DFT results

compound & symmetry & theory & result & experimental value \\
\hline
Y2Pd3CuGe4 & P-4m2 & r2SCAN & worst-axis resistivity scaling figure of merit ρ0 × λ 16.1 ×10⁻¹⁶ Ω m² & - \\
Hf2Rh3Ga & P-3m1 & r2SCAN & EFG Vzz (Ga) -0.43 ×10²¹ V/m²; EFG asymmetry parameter η at the Ga site 0.00; magnitude of the Ga quadrupole coupling constant 1.79 MHz; Ga NQR frequency ν_NQR (highest line) 0.893 MHz & - \\
Mg2GaO2(BO3) & Pbam & r2SCAN & K/G 1.92; P-wave velocity VP 8.43 km/s; shear wave velocity 4.67 km/s; Debye sound velocity vD 5.20 km/s; θD 736 K; minimal lattice thermal conductivity (k_min) 2.2 W/m·K & - \\
Ag2NiV2Te6 & P-1 & r²SCAN+rVV10 & per-atom electron population of the occupied Te(5s) states 1.8; tellurium 5s band centre (filled states only, Fermi level at zero) -11.42 eV; per-atom electron population of the occupied Te(5p) states 4.4; tellurium 5p band centre (filled states only, Fermi level at zero) -3.03 eV & - \\
C15H12N2O2 & P-1 & r²SCAN+rVV10 & atomic volume 9 Å^3/atom & - \\
C22H20Br2N4O6S2 & P-1 & r²SCAN+rVV10 shifted to the HSE06 gap & long-wavelength refractive index 1.87; electronic contribution to the dielectric constant 3.49; RI at 589 nm 1.97; birefringence Δn at long wavelengths 0.613; optical anisotropy Δn (589 nm) 0.805; threshold energy for direct absorption of 1 per micrometer 3.30 eV & - \\
TiNb4In & Cmmm & r2SCAN & mean Ti Bader volume 12.5 Å^3; mean Nb Bader volume 18.5 Å^3; mean In Bader volume 22.8 Å^3 & - \\
carbon & Immm & r²SCAN+SOC & bandgap (r2SCAN, SOC included) 0.91 eV & C (diamond, Fd-3m): band gap 5.5 eV (300 K) \\